Simulation summary

When Rb3Al2As3 in P21/m is calculated with r²SCAN+rVV10 shifted to the HSE06 gap, the long-wavelength refractive index is 2.57, the high-frequency dielectric constant ε∞ is 6.63, the optical constant n at 589 nm is 2.96, the Δn(λ → ∞) is 0.168, the Δn(589 nm) is 0.289 and the lowest photon energy with direct absorption coefficient α_dir ≥ 1 μm⁻¹ is 2.23 eV.
When PuC10O2N2H10Cl4 in P-1 is calculated with r²SCAN+rVV10 shifted to the HSE06 gap, the long-wavelength refractive index is 1.82, the high-frequency dielectric constant ε∞ is 3.30, the optical constant n at 589 nm is 1.87, the Δn(λ → ∞) is 0.269, the Δn(589 nm) is 0.306 and the Abbe no. is 20.